DFT results

hydroxylated monoclinic HfO2(-111), with 2.3 terminal OH and 2.3 bridging OH per nm², surface Hf atom (bonded to 7 O; 1.6 Å below the adsorbate-free surface's top heavy atom) beside reacted HF (split into F (on Hf) and H (on O)), coverage 0.76 per nm² by HSE06 ΔSCF on r2SCAN+rVV10 geometries (remark: its lab check passed, but had no case like this; other products may be lower; less sure for a transition metal in a compound) => Hf 4f7/2 binding energy shift relative to the substrate peak 0.32 eV
(101) face of alpha-cristobalite SiO<sub>2</sub> carrying 4.9 hydroxyls per square nanometre as single silanols, Hf atom (in C7H12HfN; bonded to H, N and 5 C, and to O of the surface) of the adsorbed product of the step O-Hf(C5H5)(NMe2)2* + H2 → O-HfH(C5H5)(NMe2)* + HNMe2 (earlier: HfCp(NMe2)3 binds at O-H and loses NMe2 as HNMe2), adsorbed at an areal density of 0.61/nm² by HSE06 ΔSCF on r2SCAN+rVV10 geometries (remark: not checked against measurements; the product may have lower forms; less sure for a transition metal in a compound) => Hf 4f7/2 XPS chemical shift relative to hafnium bonded to 3 N and 5 C in gaseous cyclopentadienyl tris(dimethylamino)hafnium 1.08 eV